Task: estimate the r²SCAN+rVV10 result for an N atom (in C2H6N; bonded to 2 C, and to 2 Ti of the surface) of the adsorbed product of the step Hf(NMe2)3* → Hf(NMe2)2* + NMe2* (earlier: Hf(NMe2)4 dissociates at its bond to NMe2) on bare TiN(100) surface (coverage 0.86 per nm²) (remark: the program warned about the relaxation's electronic state; the product may have lower forms).
Answer: smallest bonded N–C distance 1.45 Å, longest N-C bond distance 1.46 Å, d_min(N_ads–Ti_surf) 2.20 Å, longest N–Ti bond length to the surface 2.49 Å and z coordinate relative to the highest non-hydrogen atom of the slab without adsorbate 1.9 Å

Task: estimate the r²SCAN+rVV10 result for an N atom (in C8H24N4Ta; bonded to 2 C and Ta; one of 4 alike) of the adsorbed product of the step O-H* + Ta(NMe2)5 → O-Ta(NMe2)4* + HNMe2 on Ge(100)-(2×1), with one OH and one H on each dimer, and every OH on the same side of the row (coverage 0.78 per nm²) (remark: the product may have lower forms).
Answer: smallest bonded N–C distance 1.45 Å, longest N-C bond distance 1.46 Å, nitrogen–tantalum bond length 1.98 Å and z coordinate relative to the highest non-hydrogen atom of the slab without adsorbate 2.1 Å

Task: estimate the r²SCAN+rVV10 result for an N atom (in C2H6N; bonded to 2 C, and to 2 Mo of the surface; one of 2 alike) of the adsorbed product of the step Ti(NMe2)3* → Ti(NMe2)2* + NMe2* (earlier: Ti(NMe2)4 dissociates at its bond to NMe2) on bare Mo(110) surface (coverage 0.89 per nm²) (remark: the product may have lower forms).
Answer: smallest bonded N–C distance 1.46 Å, longest N-C bond distance 1.47 Å, d_min(N_ads–Mo_surf) 2.18 Å, longest N–Mo bond length to the surface 2.25 Å and z coordinate relative to the highest non-hydrogen atom of the slab without adsorbate 1.9 Å

Task: estimate the r²SCAN+rVV10 result for an N atom (bonded to 2 C and Si, and to Hf of the surface; one of 2 alike) of intact adsorbed SiH(NMe2)3 on bare monoclinic-phase HfO2 (-111) substrate (coverage 0.76 per nm²).
Answer: smallest bonded N–C distance 1.48 Å, longest N-C bond distance 1.49 Å, nitrogen–silicon bond length 1.91 Å, N–Hf bond length to the surface 2.42 Å and z coordinate relative to the highest non-hydrogen atom of the slab without adsorbate 1.3 Å

Q: What does r²SCAN+rVV10 give for an N atom (bonded to 2 C, and to Al of the surface) of intact adsorbed pyridine on bare α-Al2O3(1-102) (coverage 0.82 per nm²)?
A: The smallest bonded N–C distance is 1.33 Å, the longest N-C bond distance is 1.34 Å, the N–Al bond length to the surface is 2.00 Å and the z coordinate relative to the highest non-hydrogen atom of the slab without adsorbate is 1.6 Å.

Task: estimate the r²SCAN+rVV10 result for an N atom (bonded to 2 C and Hf, and to Ir of the surface; one of 2 alike) of intact adsorbed HfCp(NMe2)3 on bare Ir(111) (coverage 0.98 per nm²) (remark: partly dissociated, with a bond stretched by over 18%).
Answer: smallest bonded N–C distance 1.46 Å, longest N-C bond distance 1.47 Å, nitrogen–hafnium bond length 2.30 Å, N–Ir bond length to the surface 2.13 Å and z coordinate relative to the highest non-hydrogen atom of the slab without adsorbate 2.3 Å

Task: estimate the r²SCAN+rVV10 result for an N atom (in C6H18N3Ti; bonded to 2 C and Ti; one of 3 alike) of reacted Ti(NMe2)4 (split into C6H18FN3Ti (with F from the slab, with no bond to the surface) and C2H6N (on Si)) on F-terminated Si(100)-(2×1) (one F per dimer atom) (coverage 0.85 per nm²) (remark: other products may be lower).
Answer: smallest bonded N–C distance 1.44 Å, longest N-C bond distance 1.45 Å, nitrogen–titanium bond length 1.88 Å and z coordinate relative to the highest non-hydrogen atom of the slab without adsorbate 2.8 Å

Task: estimate the r²SCAN+rVV10 result for an N atom (in C8H20N2OTa; bonded to 2 C and Ta) of the adsorbed product of the step O-Ta(NtBu)(NEt2)2* + H2O → O-Ta(NtBu)(NEt2)(OH)* + HNEt2 (earlier: Ta(NtBu)(NEt2)3 binds at O-H and loses NEt2 as HNEt2) on amorphous Ta2O5 surface at a coverage of 4.7 OH per nm² (coverage 0.79 per nm²) (remark: one small patch, and a learned potential made the glass; the surface is metastable, as it has a lower form; the product may have lower forms).
Answer: smallest bonded N–C distance 1.46 Å, longest N-C bond distance 1.47 Å, nitrogen–tantalum bond length 1.95 Å and z coordinate relative to the highest non-hydrogen atom of the slab without adsorbate 0.9 Å